m-HfO2, Si on the Hf site / HSE06 (remark: the carriers may be the host's own; a charge may not be stable) / most positive stable charge state 4 e
amorphous 5:1:3 indium-gallium-zinc oxide, O atom (bonded to 4 In at 2.10 to 2.37 Å), pristine, quenched model 3 / LAK on r2SCAN geometries (remark: such values missed their lab check; a learned potential made the glass) / C_Q(¹⁷O) 0.64 MHz
the gas-phase dissociative electron attachment e⁻ + CH3Cl → CH2Cl + H⁻ / ωB97M-V//ωB97X-D3(BJ) (remark: not checked against measurements) / 0 K thermochemical threshold energy 3.43 eV
elementary step SiFI* → SiF* + I* at the Ni/Si-terminated (111) surface of NiSi / r2SCAN+rVV10//rev-vdW-DF2 (remark: the same calculation in rev-vdW-DF2 missed its lab check; the surface itself rearranges; an adsorbate has partly split; the saddle has no imaginary mode on a rigid slab; the saddle is mainly another motion than the bond's breaking) / E_TS − E_IS, with the adsorbed reactant as initial state 0.10 eV
CH3C(O)2CHC(CH3)O(ads) → CH3C(O)2CHC(CH2)O(ads) + H(ads) on the Mo(111) surface / rev-vdW-DF2 (remark: not checked against measurements) / reaction energy with each species adsorbed separately -0.35 eV
the Ti adatom on Al-terminated Cmmm Al2Ti(110), ideal cut, lowest-energy termination, with the a axis shorter than b / PBEsol (remark: the same calculation in r2SCAN missed its lab check on pure metals' adatoms; its lowest form is Ti on Al's site plus Al adatom; a lower path may exist; may not be converged with the cell's size; uses lower magnetic states in which it wasn't relaxed; this ideal face wouldn't be stable in equilibrium) / hopping barrier across [001] 1.79 eV / diffusion activation energy Q = E_f + E_m across [001], stoichiometric crystal at 300 °C 2.55 eV / saddle-point energy for hopping across [001], referenced to the unreconstructed defect 1.55 eV
hydroxylated m-ZrO2(001), OH_br density = 7.5 nm⁻² (br = bridging), reaction O-H* + AlEt3 → O-AlEt2* + C2H6 (first ligand exchange), 1.07 nm² simulation cell / RPBE//r2SCAN+rVV10 (remark: r2SCAN+rVV10 missed its lab check on barriers) / activation barrier relative to the adsorbed state 0.17 eV / ΔE_TS with reactants at infinite separation as reference 0.35 eV / reverse barrier from the adsorbed products 1.51 eV / overall energy barrier including desorption (largest rise from any state to a later one) 0.35 eV
gas-phase dissociation tBuCOOH → (CH3)3CCO2 + H, parent molecule: pivalic acid / CCSD(T)//ωB97X-D3(BJ) (remark: not checked against measurements) / bond strength (BDE, 0 K) 4.64 eV
atomic P adsorbed on Si-terminated tetragonal MoSi2(112) / optB88-vdW//rev-vdW-DF2 (remark: the same calculation in rev-vdW-DF2 missed its lab check; the surface itself rearranges) / formation energy relative to PH3(g) and H2(g) -1.10 eV
amorphous SiO2 film surface with an areal OH density of 4.1/nm², reaction O-H* + RuCpEt(CO)2 → O-RuEt(CO)2* + CpH (RuCpEt(CO)2 = dicarbonyl(cyclopentadienyl)(ethyl)ruthenium) at a full inhibitor layer of (dimethylamino)trimethylsilane (bound by SiMe3(NMe2) + H* → SiC3H9* + C2H7N; 2.8 per nm²), 1.45 nm² periodic slab model / rev-vdW-DF2//r2SCAN+rVV10 (remark: not checked against measurements; one patch of a glass that a learned potential made; the separated products may be too high; the slab has a lower form) / net reaction energy with reactants and products at infinite separation 2.73 eV
bixbyite In2O3 [Ia-3], Ga on In's site next to interstitial O, charge +2, C1 symmetry, atom: the defect's O, with 2 O and 1 Ga as neighbours / r²SCAN / ω_E (stiffest axis, all other atoms clamped) 713 cm⁻¹ / middle principal Einstein frequency of the atom with the rest of the lattice held fixed 519 cm⁻¹ / lowest vibrational wavenumber from the single-atom partial Hessian (all other atoms frozen) 395 cm⁻¹
Al2O3(0001) (α phase, clean surface), O atom (bonded to H and C) of intact adsorbed HCOOH, adsorbed at an areal density of 0.73/nm² / r2SCAN+rVV10 (remark: at best metastable, as a reacted form is lower) / length of the O–H bond 0.97 angstrom / length of the O–C bond 1.31 angstrom / Δz above the uppermost heavy atom of the adsorbate-free surface 3.7 angstrom
L12 PdCu3 [Pm-3m] / PBEsol (remark: not checked against measurements) / ρλ at constant λ 8.05 ×10⁻¹⁶ Ω m²
reaction N(CH3)2* + N2H4* → HN(CH3)2* + NH2NH* on the N/Ti-terminated TiN(100) surface / harmonic transition-state theory on rev-vdW-DF2 (remark: this method missed its lab check on barriers; a lower minimum than the products' lies just after the saddle) / base-10 logarithm of the per-site reverse rate constant in s⁻¹ at 300 °C and unit coverages 11.1
amorphous ternary oxide containing gallium and zinc in a mole ratio of 1 to 5, O atom (bonded to 1 Ga and 2 Zn; 3.12 Å from the defect) at interstitial H (charge -1; as a hydroxyl; nearest metals Zn at 2.5 Å, Zn at 2.6 Å, Zn at 2.7 Å, Zn at 3.0 Å and Zn at 3.0 Å) / HSE06 on r2SCAN geometries (remark: such values missed their lab check; a learned potential made the glass; it may ionize in a larger cell; metals trap two of the electrons, and in HSE06 such forms are almost never as stable as charge +1) / C_Q(¹⁷O) 4.15 MHz
CH2OH* dissociation into CH2* and OH* on Pt(111) / r2SCAN+rVV10//rev-vdW-DF2 (remark: not checked against measurements) / reaction energy with each species adsorbed separately 0.42 eV
planar-constrained hexagonal h-AlN doped with Ge on 18.8% of cation sites and charge-balanced by 6.25% cation vacancies, zero pressure, one Al36Ge9N48 SQS / r2SCAN+rVV10 / V per cation 19.69 Å^3 / c/a 1.290
gas-phase dissociation MoCp(CO)3 → MoCp(CO)2 + CO / r2SCAN-D4//ωB97X-D3(BJ) (remark: not checked against measurements) / bond strength (BDE, 0 K) 2.29 eV
3C-SiC [F-43m], O on C's site next to P on Si's site, in its lowest form at each charge / DD-r2SCAN (remark: the pair may not be bound; not checked against measurements) / (+/2+) level relative to the valence band maximum 1.21 eV / pressure coefficient of ε(+2/+1) − E_V 6 meV/GPa / ∂(E_CBM − ε(+2/+1))/∂P -8 meV/GPa
amorphous 2:1:1 indium-gallium-zinc oxide, O atom (neighbours Zn at 1.86 Å (which has 4 O), In at 2.09 Å (5 O), In at 2.11 Å (6 O); 3.68 Å from the defect) at interstitial H (charge -1; as H on metal; nearest metals In at 1.8 Å, Ga at 2.4 Å, In at 2.6 Å, In at 3.2 Å and Zn at 3.4 Å) / HSE06 on r2SCAN geometries (remark: such values missed their lab check; a learned potential made the glass; usually not the lowest form at this charge; includes a lasting rearrangement of the glass) / C_Q(¹⁷O) 4.94 MHz / quadrupole asymmetry parameter η 0.59
BuNH2 adsorbed on W(110), with half a layer of O in threefold hollows (2×1), coverage 0.88 per nm², intact / rev-vdW-DF2 / shortest adsorbate–surface N–W distance 2.33 angstrom
adsorbed TMA on clean nickel (100), molecular adsorption, coverage 1.04 nm⁻² / rev-vdW-DF2 (remark: the same calculation in r2SCAN+rVV10 missed its lab check; counts from the monomer, though the vapour can be largely dimers; at best metastable, as a reacted form is lower in r2SCAN+rVV10) / adsorption energy E_ads (negative = exothermic) -1.75 eV
3C-SiC:Sb (F-43m, [Sb] = 1.8×10²¹ cm⁻³, 3.7% of Si sites), without spin-orbit coupling, periodic arrangement of neutral dopant atoms, undoped bulk r2SCAN cell dimensions / r²SCAN (remark: not checked against measurements) / band velocity at E_F normalised to the undoped value after correction for band folding by the dopant array 0.99 / fraction of spectral weight remaining in the unfolded band at the Fermi surface (FS) 99 % / Sb-projected weight of the band at E_F 9.1 % / projected weight of the undoped band on the atom to be replaced, at the Fermi surface 2.6 %
clean m-ZrO2(-111), top Zr atom (originally bonded to 6 O) carrying 1 acac (the surface has 1 H on its O atoms), in-plane supercell area: 1.33 nm2 / r2SCAN+rVV10 / atomic charge of Zr from Bader analysis 2.74 e / Q_Bader(ligands, total) -0.73 e / outward movement of the Zr atom 0.15 angstrom / minimum Zr-surface bond length 2.15 angstrom / remaining surface coordination of the Zr atom, ligands excluded 6
amorphous 1:3:2 indium-gallium-zinc oxide, O atom (bonded to 2 Ga and 1 Zn; 3.00 Å from the defect) at interstitial H (charge -1; as H on metal; nearest metals In at 1.8 Å, Zn at 2.2 Å, Zn at 2.9 Å, Zn at 2.9 Å and Ga at 3.1 Å) / HSE06 on r2SCAN geometries (remark: such values missed their lab check; a learned potential made the glass; usually not the lowest form at this charge; includes a lasting rearrangement of the glass) / C_Q(¹⁷O) 6.12 MHz
α-Si3N4 [P31c], interstitial Al / G₀W₀@r2SCAN + r2SCAN relaxation energies (remark: a lower state may be missing; the host's gap may be too narrow; not converged with the cell's size; not checked against measurements) / (3−/2−) level relative to the valence band maximum 5.34 eV
amorphous 2:2:1 indium-gallium-zinc oxide, O atom (bonded to 2 In and 2 Zn at 2.04 to 2.15 Å), pristine, quenched model 5 / r²SCAN (remark: such values missed their lab check; a learned potential made the glass) / C_Q(¹⁷O) 4.06 MHz / quadrupole asymmetry parameter η 0.26
H/Ge(110), reaction SiCl2(g) + H* → SiHCl2* (insertion in a surface bond) at a surface Ge atom, 1.36 nm² simulation cell / transition-state theory on rev-vdW-DF2//r2SCAN+rVV10 (remark: not checked against measurements) / log10 of the gas-surface reaction rate in s⁻¹ per free site at a reactant gas pressure of 1 Torr and 300 °C -0.2 / log10 of the gas-surface reaction rate in s⁻¹ per free site at a reactant gas pressure of 1 Torr and 400 °C 0.0 / log10 of the gas-surface reaction rate in s⁻¹ per free site at a reactant gas pressure of 1 Torr and 500 °C 0.3 / log10 k_ads→TS (k in s⁻¹) at 300 °C 6.2 / log10 k_ads→TS (k in s⁻¹) at 400 °C 7.1 / log10 k_ads→TS (k in s⁻¹) at 500 °C 7.8
PtAl [No. 198], free-standing (110) slab, 0.34 nm thick,, 6 atomic planes, both surfaces truncated at the Al plane 0.65 Å above the next Al/Pt plane / r²SCAN (remark: not checked against measurements) / per-atom excess energy E_exc vs. bulk (0 K) 0.929 eV atom⁻¹ / excess energy per unit nominal surface area at 0 K 1.77 J/m2
reaction RhCp(CO)2* → Rh(CO)2* + (Cp)* on Rh(111) precovered with 3.8 NH per nm², periodic surface cell of 1.57 square nanometres / optB88-vdW//rev-vdW-DF2 (remark: the same calculation in rev-vdW-DF2 missed its lab check on clean surfaces' barriers; DFT didn't follow the whole path) / E_TS − E_IS, with the adsorbed reactant as initial state 0.56 eV / apparent activation energy relative to the gas-phase reactant -2.35 eV
Co-doped m-HfO2 (P21/c), 9.38 cat% Co, with 4.69% compensating O vacancies, zero pressure, one Hf29Co3O61 SQS / r2SCAN+rVV10 (remark: not checked against measurements) / calculated energy band gap (counting any defect levels) 2.02 eV
Ca+V co-substituted AlN in the zinc blende structure (cation site fractions: Ca 33.3%, V 16.7%), zero pressure, one Al24Ca16V8N48 SQS / LDA (remark: not checked against measurements) / energy referenced to the wurtzite polymorph 30.6 meV per formula unit